Simulation summary

Within r2SCAN+rVV10, the etch step (*O)2SiF2 + HCOOH(g) → (*O)SiF2(OCHO) + *OH (HCOOH breaking the Si-O back bond; once the site has reacted with 1 HF) on α-cristobalite SiO2(101) slab terminated by 4.9 single Si–OH groups per nm² of surface (1.63 nm² supercell) is found to have a ZPE correction to the activation energy from the adsorbed state of -0.01 eV, a zero-point energy difference, transition state minus isolated reactants of 0.04 eV, a ZPE correction to E_ads (before reaction) of 0.04 eV and a ΔZPE_rxn (separated reactants → product) of 0.04 eV.